| crystal | symmetry | system | functional | computed energy gap [eV] |
|---|---|---|---|---|
| TaNbPd10Ag4 | Cmmm | - | DFT (LDA) | 0.0 |
| MgGa2 | I4/mmm | (110) surface, 6.4 Å film | DFT (r2SCAN) | 0.0 |
| LiCdHgGaTe₄ | I4̄, tetragonal | - | hybrid DFT (HSE06) | 1.6 |
| IrSbTe | P2₁3, cubic | - | DFT (LDA) | 0.7 |
| Hf4NO | P21/c | (110) surface, 9.3 Å film | hybrid DFT (HSE06) | 0.0 |
| EuPd₃(111) surface | Pm3̄m, cubic | slab thickness = 7.1 Å | hybrid DFT (HSE06) | 0.0 |
| Si₈Ge₅CSn₂ | Pm, monoclinic | - | hybrid DFT (HSE06) | 0.0 |
| Sc3As2S | P-3m1 | (10-10) surface, 9.8 Å film | DFT (r2SCAN) | 0.0 |